Cu2InAlO4 (P312); DFT-PBE; mean atomic volume 12.2 A^3/atom
SnSSe, freestanding sheet, strained +1% along both in-plane axes; revPBE; calculated lowest direct band-gap energy E_dir 1.111 eV